Calculations on Rb2MoO2S2 in C2/c (at 300 K) with r²SCAN+rVV10 yield a four phonon percent of heat carrying phonons scattering of 13 and a tunnelling percent of conductivity of 13.
With r²SCAN + spin-orbit coupling, we obtain for tetragonal In2WO6 in #136 a undoped carriers of each sign (900 K) of 4.7e+14 per cm³.
Calculations on tetragonal Co2AlGe in #123 with r²SCAN + spin-orbit coupling yield an orbital moments (spins along c, Co) of 0.021 μB.
With r²SCAN+rVV10, we obtain for monoclinic HAsTeO5 in #14 a rms displacement at 298 K (Te, a) of 0.091 Å, a rms displacement at 298 K (Te, b) of 0.084 Å, a rms displacement at 298 K (Te, c) of 0.087 Å, a rms displacement at 298 K (O, a) of 0.123 Å, a rms displacement at 298 K (O, b) of 0.116 Å and a rms displacement at 298 K (O, c) of 0.113 Å.
Calculations on tetragonal Zr2AuGa in #123 with r2SCAN yield a field gradient Vzz (Au) of -13.7 ×10²¹ V/m² and a field gradient's asymmetry (Au) of 0.00.
With r2SCAN, we obtain for the 193Ir Mössbauer parameters of tetragonal TiCo3Ir2Al2 in #115 a quadrupole splitting (Ir) of 0.74 mm/s, a field gradient Vzz (Ir) of 4.67 ×10²¹ V/m² and a field gradient's asymmetry (Ir) of 0.36.
Calculations on amorphous Sb18Te82 with r²SCAN with HSE06's shift yield a calculated Tauc gap of 0.788 eV.
With r2SCAN, we obtain for the 197Au Mössbauer parameters of tetragonal ScRhAu2 in #123 a quadrupole splitting (Au) of 1.46 mm/s, a field gradient Vzz (Au) of 13.1 ×10²¹ V/m² and a field gradient's asymmetry (Au) of 0.55.
Calculations on I41md NbAs(001) on I4/mcm CuAl2(110) with r²SCAN+rVV10 (remark: the work of separation and contact potential missed their lab checks) yield a work of separation of 1.77 J/m² and a contact potential of -0.03 eV.
With r²SCAN+rVV10, we obtain for Pd7Se4(100) [P21212] on a Ba3SiO5(001) [I4/mcm] substrate (remark: this method failed a lab check: work of separation) a work of separation of 0.94 J/m².
Calculations on orthorhombic MnCo3 in #71 with r²SCAN + spin-orbit coupling yield an orbital moments (spins along a, Mn) of 0.020 μB and an orbital moments (spins along b, Mn) of 0.016 μB.
With r²SCAN+U, we obtain for CaCrSi4O10 in P4/ncc (at 300 K) a frequency below which heat is carried in 100 nm grains (90%) of 409 cm-1.
With r2SCAN, we obtain for Gd4Au2O9 in Pbcn a field gradient Vzz (Au) of 9.57 ×10²¹ V/m², a field gradient's asymmetry (Au) of 0.34, a quadrupole coupling size (Au) of 127 MHz and a highest NQR line (Au) of 64.5 MHz.
Calculations on Nb vacancy in BaAlNbO5 in C2/c (in the growth that favours it most) with r²SCAN with HSE06 band edges yield a formation energy with Fermi level at valence band top (charge +3) of 1.80 eV.
With r²SCAN+rVV10 shifted to the HSE06 gap, we obtain for triclinic C8H12I2N4Se2 in #2 a Abbe number of 6.6.
With r2SCAN, we obtain for monoclinic Ag2Ga2Se3S in #5 a hole polaron mass of 0.54 m_e.